{"formula": "KPuO₂", "sg": "R3̄m", "xc": "r2SCAN+U", "ΔE_hull [meV per atom]": 0.0, "density [g/cm^3]": 7.48}
{"formula": "HgGa₄Sb₄Te", "sg": "R3m", "xc": "r2SCAN+rVV10", "modulus of rigidity (G) [GPa]": 29.1, "Young modulus [GPa]": 73.7, "Poisson's coefficient ν": 0.27, "density [g/cm^3]": 6.15, "bulk modulus under hydrostatic loading [GPa]": 52.9, "elastic anisotropy index Aᵁ": 0.53}
{"formula": "PdTiTeO₆", "sg": "P3̄1c", "xc": "r²SCAN", "Pd 4d orbital occupancy per atom": 8.4, "mean energy of the filled palladium 4d states measured from the valence band edge [eV]": -1.87, "Ti 3d orbital occupancy per atom": 1.9, "mean energy of the filled titanium 3d states measured from the valence band edge [eV]": -3.88, "Te 5s orbital occupancy per atom": 0.7, "mean energy of the filled tellurium 5s states measured from the valence band edge [eV]": -10.07}
{"formula": "Nb₂Cr₃Ga", "sg": "R3̄m", "xc": "r²SCAN", "heat of formation [eV atom⁻¹]": -0.04}
{"formula": "C₈H₁₉N₂O₂PS₂", "sg": "P1̄", "xc": "HSE", "calculated minimum direct band gap [eV]": 4.95, "calculated energy gap including spin-orbit interaction [eV]": 4.92}
{"formula": "Sr₄BiAsI₂", "sg": "P2/m", "xc": "r2SCAN+rVV10 shifted to the HSE06 gap", "refractive index for 589 nm light polarised parallel to the b-axis": 2.85, "refractive index along c* at a wavelength of 589 nm": 2.85, "n (E ∥ a, λ = 589 nm)": 3.09}
{"formula": "Ba₂Sb₂O₅", "sg": "P2₁/c", "xc": "r²SCAN", "second-order elastic constant C46 [GPa]": -8.1}
{"formula": "Y₈AsP₃Te₄", "sg": "R3̄m", "xc": "r2SCAN+rVV10", "intraband plasma frequency [eV]": 3.65, "rms band velocity at the Fermi level [×10⁵ m/s]": 5.93, "ρ0λ product [×10⁻¹⁶ Ω m²]": 23.0, "lowest Drude plasma frequency [eV]": 2.55, "largest principal plasma frequency [eV]": 4.10, "ρλ product along the best axis [×10⁻¹⁶ Ω m²]": 18.4}
{"formula": "FrPoF6", "sg": "R-3m", "xc": "r²SCAN", "Bader volume averaged over Fr sites [Å^3]": 40.7, "Bader volume averaged over Po sites [Å^3]": 13.2, "Bader volume averaged over F sites [Å^3]": 18.7}
{"formula": "PbMoO3(SeO3)", "sg": "P-1", "xc": "r²SCAN", "second-order elastic constant C24 [GPa]": 0.0, "second-order elastic constant C25 [GPa]": 1.4, "second-order elastic constant C26 [GPa]": 2.2, "second-order elastic constant C34 [GPa]": -1.3, "second-order elastic constant C35 [GPa]": 8.3, "second-order elastic constant C36 [GPa]": 0.2}
{"formula": "SrMg₄Rh₂", "sg": "P4₂/mnm", "xc": "r²SCAN", "average QTAIM charge of Sr [e]": 1.33, "average QTAIM charge of Mg [e]": 1.35, "average QTAIM charge of Rh [e]": -3.36}
{"formula": "Bi₃AsSe₂", "sg": "C2/c", "xc": "r2SCAN+rVV10", "average QTAIM charge of Bi [e]": 0.72, "average QTAIM charge of As [e]": -0.65, "average QTAIM charge of Se [e]": -0.76}
{"formula": "cadmium oxide", "sg": "I4/m", "xc": "r²SCAN", "heat of formation [eV atom⁻¹]": -1.09, "measured": "CdO (monteponite, Fm-3m): formation enthalpy -61.7 kcal/mol (298 K)"}
{"formula": "Li4Ni3Fe3Sn2O16", "sg": "Cm", "case": "119Sn Mössbauer spectrum", "xc": "r²SCAN", "⟨δ⟩ relative to CaSnO₃ or SnO₂ [mm/s]": 0.23}
{"formula": "Ba₂InSn₆", "sg": "P3̄m1", "xc": "r²SCAN", "reflectivity for light of wavelength 450 nm [%]": 59, "reflectivity for light of wavelength 550 nm [%]": 60, "reflectivity for light of wavelength 633 nm [%]": 59, "reflectivity for light of wavelength 650 nm [%]": 60}
{"formula": "HfZr₂Mn₈Al", "sg": "P3m1", "xc": "r²SCAN", "absolute value of the nuclear quadrupole coupling constant of aluminum [MHz]": 3.88, "highest ν_NQR(Al) [MHz]": 1.06}